formula & case & functional & remark & core-level Ti 2p3/2 binding energy (from the Fermi level, calibrated to one measured line) [eV] \\
\hline
TiN(111) with a full NH adlayer extending the nitrogen sublattice & Ti atom (in Cl3Ti; bonded to 3 Cl, and to 3 N of the surface) of the adsorbed product of the step N-H* + TiCl4 → N-TiCl3* + HCl, areal coverage of 1.08 per square nanometer & PBEsol ΔSCF on r²SCAN+rVV10 geometries & its lab check passed, but had no case like this; an idealized termination; its calibration, in a metal, may not carry over; the product may have lower forms; less sure for a transition metal in a compound & 455.69 \\
bare TiSi$_{2}$ (001) substrate (C54 phase) & surface Ti atom (bonded to 7 Si, and to C and Co of the adsorbate; 0.1 Å below the adsorbate-free surface's top heavy atom) beside intact adsorbed CoCp(CO)2, areal coverage of 0.64 per square nanometer & PBEsol ΔSCF on r²SCAN+rVV10 geometries & its lab check passed, but had no case like this; the thin slab distorts; the surface is metastable, as it has a lower form; its calibration, in a metal, may not carry over; at best metastable, as a reacted form is lower; a bond of the surface opens & 453.86 \\